Calculated properties

Crystal  Space group  System  Method  Remark  Result
CSi7  P-43m  -  r2SCAN  doubtful  near-Fermi-level density of states (DOS, window half-width ≈ 0.2 eV) 0.028 states/eV per atom
tungsten nickel boride W4Ni2B  Fd-3m  -  PBE  -  ΔH_f -0.1 eV per atom
Cu-Cd compound CuCd  Pm-3m  +0.5% biaxial strain parallel to (001)  PET-OMat-S (machine-learned potential)  -  V/N 16 Å3/atom
BiP3Se2Te4  Imm2  at 4 GPa  PET-OMAD-S (machine-learned potential)  -  V/N 23 Å3/atom